GeS2 (space group Cmc21), bands: hse06, direction: fastest, kelvin: 300, field: 100, length: 50; ensemble Monte Carlo (on r2SCAN's valleys corrected by HSE06) (remark: with couplings borrowed from higher states); electron v_d,max 1.39 10⁷ cm/s; applied field needed to bring electrons to 90% of their highest drift velocity 85 kV/cm; drop in electron drift velocity from its peak to its value at twice the peak field 11 %; electron drift velocity v_d at E = 100 kV/cm 1.33 10⁷ cm/s; ensemble-averaged electron energy at a field strength of 100 kV/cm 0.118 eV; average electron velocity over the first 50 nm at 100 kV/cm 1.34 10⁷ cm/s
rhombohedral LiIn₂Al₃S₈ (space group R3m), bands: hse06, direction: fastest, kelvin: 300, field: 100, length: 50; ensemble Monte Carlo (on r2SCAN's valleys corrected by HSE06); electron v_d,max 2.09 10⁷ cm/s; applied field needed to bring electrons to 90% of their highest drift velocity 77 kV/cm; electron peak-velocity field 120 kV/cm; drop in electron drift velocity from its peak to its value at twice the peak field 21 %; electron drift velocity v_d at E = 100 kV/cm 2.06 10⁷ cm/s; ensemble-averaged electron energy at a field strength of 100 kV/cm 0.180 eV
rhombohedral BeAlAsTe (space group R3m), bands: hse06, direction: fastest, kelvin: 300, field: 100, length: 50; ensemble Monte Carlo (on r2SCAN's valleys corrected by HSE06); electron v_d,max 1.16 10⁷ cm/s; applied field needed to bring electrons to 90% of their highest drift velocity 80 kV/cm; drop in electron drift velocity from its peak to its value at twice the peak field 10 %; electron drift velocity v_d at E = 100 kV/cm 1.11 10⁷ cm/s; ensemble-averaged electron energy at a field strength of 100 kV/cm 0.116 eV; average electron velocity over the first 50 nm at 100 kV/cm 1.13 10⁷ cm/s
rock-salt MgS (space group Fm-3m); ensemble Monte Carlo (on r2SCAN's valleys corrected by HSE06); electron v_d,max 1.79 10⁷ cm/s; applied field needed to bring electrons to 90% of their highest drift velocity 230 kV/cm; longitudinal electron mobility (∥ E, Monte Carlo) 140 cm²/(V s); ensemble-averaged electron energy at a field strength of 100 kV/cm 0.054 eV; average electron velocity over the first 50 nm at 100 kV/cm 0.85 10⁷ cm/s; electron drift velocity v_d at E = 100 kV/cm 0.89 10⁷ cm/s
rhombohedral InGaSe₃ (space group R3m), bands: hse06, direction: fastest, kelvin: 300, field: 100, length: 50; ensemble Monte Carlo (on r2SCAN's valleys corrected by HSE06); electron v_d,max 1.62 10⁷ cm/s; applied field needed to bring electrons to 90% of their highest drift velocity 19 kV/cm; electron peak-velocity field 25 kV/cm; drop in electron drift velocity from its peak to its value at twice the peak field 30 %; electron drift velocity v_d at E = 100 kV/cm 0.85 10⁷ cm/s; ensemble-averaged electron energy at a field strength of 100 kV/cm 0.794 eV
CdSnP2 (space group Pna21), bands: hse06, direction: fastest, kelvin: 300, field: 20, length: 50; ensemble Monte Carlo (on r2SCAN's valleys corrected by HSE06); electron v_d,max 2.30 10⁷ cm/s; drop in electron drift velocity from its peak to its value at twice the peak field 33 %; electron drift velocity v_d at E = 20 kV/cm 1.53 10⁷ cm/s; average electron velocity over the first 50 nm at 20 kV/cm 2.28 10⁷ cm/s
monoclinic gallium selenide (GaSe) (space group C2/m), bands: hse06, direction: fastest, kelvin: 300, field: 100, length: 50, height: 0.06; ensemble Monte Carlo (on r2SCAN's valleys corrected by HSE06, with an input set by hand) (remark: with an input chosen by hand); electron v_d,max 0.64 10⁷ cm/s; applied field needed to bring electrons to 90% of their highest drift velocity 57 kV/cm; drop in electron drift velocity from its peak to its value at twice the peak field 10 %; electron drift velocity v_d at E = 100 kV/cm 0.64 10⁷ cm/s; ensemble-averaged electron energy at a field strength of 100 kV/cm 0.171 eV; average electron velocity over the first 50 nm at 100 kV/cm 0.74 10⁷ cm/s
tetragonal CuCd₂AlTe₄ (space group I4̄2m), bands: hse06, direction: fastest, kelvin: 300, field: 100, length: 50; ensemble Monte Carlo (on r2SCAN's valleys corrected by HSE06); electron v_d,max 1.44 10⁷ cm/s; applied field needed to bring electrons to 90% of their highest drift velocity 10 kV/cm; electron peak-velocity field 14 kV/cm; drop in electron drift velocity from its peak to its value at twice the peak field 29 %; electron drift velocity v_d at E = 100 kV/cm 0.60 10⁷ cm/s; ensemble-averaged electron energy at a field strength of 100 kV/cm 0.750 eV
monoclinic Na₄CdP₂ (space group Cc), bands: hse06, direction: fastest, kelvin: 300, field: 100, length: 50; ensemble Monte Carlo (on r2SCAN's valleys corrected by HSE06); electron v_d,max 1.95 10⁷ cm/s; applied field needed to bring electrons to 90% of their highest drift velocity 28 kV/cm; electron peak-velocity field 38 kV/cm; drop in electron drift velocity from its peak to its value at twice the peak field 33 %; electron drift velocity v_d at E = 100 kV/cm 1.06 10⁷ cm/s; ensemble-averaged electron energy at a field strength of 100 kV/cm 0.789 eV
MgInAlS4 (space group I-4), bands: hse06, direction: fastest, kelvin: 300, field: 100, length: 50; ensemble Monte Carlo (on r2SCAN's valleys corrected by HSE06); electron v_d,max 1.59 10⁷ cm/s; applied field needed to bring electrons to 90% of their highest drift velocity 110 kV/cm; electron peak-velocity field 150 kV/cm; drop in electron drift velocity from its peak to its value at twice the peak field 23 %; electron drift velocity v_d at E = 100 kV/cm 1.39 10⁷ cm/s; ensemble-averaged electron energy at a field strength of 100 kV/cm 0.103 eV
orthorhombic magnesium orthogermanate (Mg₂GeO₄) (space group Imma), bands: hse06, direction: fastest, kelvin: 300, field: 100, length: 50; ensemble Monte Carlo (on r2SCAN's valleys corrected by HSE06); electron v_d,max 2.50 10⁷ cm/s; applied field needed to bring electrons to 90% of their highest drift velocity 510 kV/cm; electron peak-velocity field 700 kV/cm; drop in electron drift velocity from its peak to its value at twice the peak field 22 %; electron drift velocity v_d at E = 100 kV/cm 1.15 10⁷ cm/s; ensemble-averaged electron energy at a field strength of 100 kV/cm 0.054 eV
tetragonal BeB₂Se₄ (space group I4̄), bands: hse06, direction: fastest, kelvin: 300, field: 100, length: 50; ensemble Monte Carlo (on r2SCAN's valleys corrected by HSE06) (remark: still rising where the simulation ends); electron v_d,max 1.08 10⁷ cm/s